Compound  Space group  System  Method  Result
CaPd2AsP3  Imm2  -1.2% biaxial strain in the (001) plane  PET-OMat-S (machine-learned potential)  min. optical phonon freq. at Γ (imag. as negative) 11.85 cm-1
CdHg5S4Te2  P3m1, trigonal  ε_[11-20] = +1%, uniaxial  PBEsol  min. optical phonon freq. at Γ (imag. as negative) 14.54 cm-1
Hf2NbAlC4  Pmmm, orthorhombic  -  PBEsol  min. optical phonon freq. at Γ (imag. as negative) 67.59 cm-1; total EPC strength λ 0.334; electron MFP at 300 K 9.720 nm
D022 tantalum trialuminide  -  -  r2SCAN  min. optical phonon freq. at Γ (imag. as negative) 164.7 cm-1